Computed values

1. Cd2Zn2Fr4Sb3As (space group Imm2, #44): DFT (r2SCAN) volume 38.9 Å³/atom
2. BiZrY (space group P4/nmm, #129): DFT (PBEsol) volume 25.8 Å³/atom